Simulation summary

Calculations on intermetallic WMo2 in C2/m with DFT-PBEsol yield a volume of 15.5 Å³ per atom.
With DFT-r2SCAN, we obtain for vanadium aluminium carbide MAX phase in P6_3/mmc (uniaxially strained by +1% along [0001]) a density of states within about 0.2 eV of the Fermi level of 0.545 states/eV per atom, an energy relative to the unstrained cell of 1.104 meV/atom and a uniaxial stress, positive in tension of 2.935 GPa.
With DFT-PBEsol, we obtain for the magnesium zinc selenide Mg5Zn2Se7 in Immm an energy of formation of -1.01 eV per atom.
With SevenNet-l3i5 (machine-learned potential), we obtain for the magnesium zinc oxide Mg5Zn2O7 in Immm a bulk modulus of 151 GPa.
With DFT-PBEsol, we obtain for the aluminum gallium arsenide Al3GaAs4 in P-43m ((111)-plane biaxial strain: -2.25%, cell clamped out of plane) (remark: doubtful) a static permittivity of 12.0.
With DFT (LDA), we obtain for the rubidium copper titanium nitride RbCuTiN2 in P-4m2 a hole mass (harmonic mean over directions) of 1.381 m_e.
With AM05, we obtain for Ta4NbC5 in R-3m (-3% uniaxial strain along [0001], other dimensions held) a calculated band gap of 0.00 eV.
Calculations on BiMnO2S in P4mm with MACE-MPA-0 (machine-learned potential) (remark: doubtful: it relaxed to a cell whose proportions differ from the given one's by over 8%; without LO-TO splitting) yield a top optical phonon of 502 cm⁻¹.
With EAM (force field), we obtain for WMo3 in P2/m a volume of 15.8 Å³ per atom.
Calculations on the scandium indium nitride ScInN2 in P4/mmm (uniaxially strained by +2.4% along [110]) with DFT-r2SCAN yield a calculated band gap of 0.84 eV.
With DFT-PBEsol, we obtain for intermetallic YHfFe4 in F-43m a volume of 14.3 Å³ per atom.
With PET-OMat-S (machine-learned potential), we obtain for the hafnium zirconium niobium nitride HfZrNbN3 in P3m1 (under biaxial strain of +1% in the (0001) plane) a volume of 11.7 Å³ per atom.
With DFT-PBE, we obtain for TiCoNiSi2 in I-4m2 a calculated band gap of 0.00 eV.
Calculations on the palladium nickel platinum germanide Pd2NiPtGe4 in Pm (under biaxial strain of -1.5% in the (100) plane) with DFT-PBEsol yield a density of states within about 0.2 eV of the Fermi level of 0.269 states/eV per atom, an energy relative to the unstrained cell of 4.546 meV/atom and a mean in-plane stress, positive in tension of -3.123 GPa.
Calculations on beta-LiPb in Pm-3m (-3.6% uniaxial deformation along [110], cell otherwise fixed) with DFT-PBE yield a calculated band gap of 0.00 eV.
Calculations on SnGeGaSb3Te8 in Pm (uniaxially strained by +2.4% along [010]) with DFT (LDA) yield a calculated band gap of 0.00 eV.
Calculations on CaHfRu4Ge4 in C2/m (+1.2% shear strain between [001] and [010]) with DFT-PBE yield a mean distance to the nearest neighbour of 2.550 Å, a shortest distance from Hf to its first shell of neighbours of 3.151 Å and a longest distance from Hf to its first shell of neighbours of 3.591 Å.
Calculations on a 2D sheet of WMoSeS2Te (uniaxially strained by +1.6% along a shortest lattice vector, transverse dimensions unchanged) with DFT-PBEsol (remark: doubtful) yield an electron affinity of 4.51 eV.
With MACE-MPA-0 (machine-learned potential), we obtain for the sodium tantalum niobium oxide Na2TaNbO6 in R-3 (remark: without LO-TO splitting) a top optical phonon of 908 cm⁻¹.
With rev-vdW-DF2, we obtain for lead indium tantalate in Pmm2 a volume of 14.5 Å³ per atom.
Calculations on intermetallic Ti2CuAl in Cmmm with DFT-PBE yield a density of states within about 0.2 eV of the Fermi level of 1.048 states/eV per atom and a mean Fermi velocity of 2.982 10⁵ m/s.
With DFT-PBE, we obtain for the tungsten titanium oxide WTiO4 in Cmmm (uniaxially strained by +2.25% along [001]) a volume of 11.1 Å³ per atom.
With DFT-PBE, we obtain for Al2PSb in F-43m a volume of 25.3 Å³ per atom.
Calculations on the copper zinc sulfide CuZnS2 in Pmc2_1 (uniaxially strained by -1.5% along [100]) with PBE+D3 yield a density of states within about 0.2 eV of the Fermi level of 0.643 states/eV per atom.